Computed values

1. the gas-phase reaction AuMe3(NCMe) → AuMe3 + MeCN, NCMe: acetonitrile: a collision-limit estimate on ωB97M-V//PBE0-D3(BJ) (remark: not checked against measurements) log10 of an upper bound on the high-pressure rate constant in s⁻¹ (200 °C) 8.0, log10 of an upper bound on the high-pressure rate constant in s⁻¹ (300 °C) 9.6, log10 of an upper bound on the high-pressure rate constant in s⁻¹ (400 °C) 10.7
2. gas-phase reaction TaCl4(OEt) → TaCl4 + OEt: a collision-limit estimate on ωB97M-V//PBE0-D3(BJ) (remark: not checked against measurements; unsure, as CCSD(T) disagrees) log10 of an upper bound on the high-pressure rate constant in s⁻¹ (200 °C) -22.2, log10 of an upper bound on the high-pressure rate constant in s⁻¹ (300 °C) -14.9, log10 of an upper bound on the high-pressure rate constant in s⁻¹ (400 °C) -9.8
3. the gas-phase reaction AsH2(NiPr2) → AsH2 + NiPr2: a collision-limit estimate on PBE0-D3(BJ) (remark: not checked against measurements) log10 of an upper bound on the high-pressure rate constant in s⁻¹ (200 °C) -3.5, log10 of an upper bound on the high-pressure rate constant in s⁻¹ (300 °C) 0.4, log10 of an upper bound on the high-pressure rate constant in s⁻¹ (400 °C) 3.1
4. gas-phase reaction InH2(NEtMe) → InH2 + NEtMe: a collision-limit estimate on ωB97M-V//PBE0-D3(BJ) (remark: not checked against measurements) log10 of an upper bound on the high-pressure rate constant in s⁻¹ (200 °C) -10.2, log10 of an upper bound on the high-pressure rate constant in s⁻¹ (300 °C) -5.2, log10 of an upper bound on the high-pressure rate constant in s⁻¹ (400 °C) -1.7
5. the gas-phase reaction [Ba(OH)2]2 → 2 Ba(OH)2: a collision-limit estimate on PBE0-D3(BJ) (remark: not checked against measurements) log10 of an upper bound on the high-pressure rate constant in s⁻¹ (200 °C) -4.4, log10 of an upper bound on the high-pressure rate constant in s⁻¹ (300 °C) -0.6, log10 of an upper bound on the high-pressure rate constant in s⁻¹ (400 °C) 2.0
6. the gas-phase reaction PH2(NCO) → PH2 + NCO: a collision-limit estimate on ωB97M(2)//PBE0-D3(BJ) (remark: not checked against measurements) log10 of an upper bound on the high-pressure rate constant in s⁻¹ (200 °C) -21.3, log10 of an upper bound on the high-pressure rate constant in s⁻¹ (300 °C) -14.5, log10 of an upper bound on the high-pressure rate constant in s⁻¹ (400 °C) -9.6
7. the gas-phase reaction Ga(SiMe3)Cl2 → GaCl2 + SiMe3: a collision-limit estimate on CCSD(T)//PBE0-D3(BJ) (remark: not checked against measurements) log10 of an upper bound on the high-pressure rate constant in s⁻¹ (200 °C) -16.0, log10 of an upper bound on the high-pressure rate constant in s⁻¹ (300 °C) -10.0, log10 of an upper bound on the high-pressure rate constant in s⁻¹ (400 °C) -5.8
8. gas-phase reaction SiMe3(NHtBu) → SiMe3 + NHtBu: a collision-limit estimate on PBE0-D3(BJ) (remark: not checked against measurements) log10 of an upper bound on the high-pressure rate constant in s⁻¹ (200 °C) -24.6, log10 of an upper bound on the high-pressure rate constant in s⁻¹ (300 °C) -16.8, log10 of an upper bound on the high-pressure rate constant in s⁻¹ (400 °C) -11.4